Computed values

Within r²SCAN-D4//ωB97X-D3(BJ), the gas-phase ion-pair formation e⁻ + CF3SO3H → SO2(OH)⁻ + CF3⁺ + e⁻ (parent molecule: trifluoromethanesulfonic acid) (remark: not checked against measurements) is found to have a thermodynamic threshold energy at 0 K of 8.75 eV. Within PBE0-D3(BJ)//ωB97X-D3(BJ), the gas-phase dissociative ionization e⁻ + TeHPh → TePh⁺ + H + 2 e⁻ (remark: not checked against measurements) is found to have a thermodynamic threshold energy at 0 K of 10.40 eV. the gas-phase dipolar dissociation e⁻ + Al(OSiH3) → Al⁺ + SiH3O⁻ + e⁻ was studied in r²SCAN-D4//ωB97X-D3(BJ) (remark: not checked against measurements), where its thermodynamic threshold energy at 0 K equals 8.76 eV. the gas-phase dissociative electron attachment e⁻ + GeH2(NMe2) → GeH(NMe2)⁻ + H was studied in CCSD(T)//ωB97X-D3(BJ) (remark: not checked against measurements), where its thermodynamic threshold energy at 0 K equals 1.41 eV. the gas-phase dissociative ionization e⁻ + InCl2(NEt2) → InCl2 + NEt2⁺ (rearranged) + 2 e⁻ was studied in r²SCAN-D4//ωB97X-D3(BJ) (remark: not checked against measurements), where its thermodynamic threshold energy at 0 K equals 7.35 eV. the gas-phase dissociative ionization e⁻ + GeMe2(OMe) → GeMe2⁺ + OCH3 + 2 e⁻ was studied in ωB97M-V//ωB97X-D3(BJ) (remark: not checked against measurements), where its thermodynamic threshold energy at 0 K equals 10.40 eV. the electron-induced ion-pair dissociation of gaseous W(CO)2(NH3) into NH3⁺ and W(CO)2⁻ was studied in ωB97M-V//ωB97X-D3(BJ) (remark: not checked against measurements; spin-contaminated), where its thermodynamic threshold energy at 0 K equals 10.05 eV. Within r²SCAN-D4//ωB97X-D3(BJ), the gas-phase ion-pair formation e⁻ + SiMe3F → SiMe3⁺ + F⁻ + e⁻ (remark: not checked against measurements) is found to have a thermodynamic threshold energy at 0 K of 9.72 eV. Within ωB97M-V//ωB97X-D3(BJ), the gas-phase dissociative ionization e⁻ + MoCp2Me2 → MoCpMe2 + Cp⁺ + 2 e⁻ (remark: not checked against measurements; a ground state's spin is unsure) is found to have a thermodynamic threshold energy at 0 K of 11.96 eV. gas-phase negative ion formation via e⁻ + SbFCl → SbF + Cl⁻ was studied in ωB97M-V//ωB97X-D3(BJ) (remark: not checked against measurements), where its thermodynamic threshold energy at 0 K equals -0.24 eV. the polar dissociation of an isolated MoFCl3 molecule to MoFCl2⁺ and Cl⁻ by electron impact was studied in CCSD(T)//ωB97X-D3(BJ) (remark: not checked against measurements), where its thermodynamic threshold energy at 0 K equals 8.89 eV. Within PBE0-D3(BJ)//ωB97X-D3(BJ), the gas-phase dissociative ionization e⁻ + Si(OMe)3(OtBu) → Si(OMe)3⁺ + OtBu + 2 e⁻ (remark: not checked against measurements) is found to have a thermodynamic threshold energy at 0 K of 11.31 eV.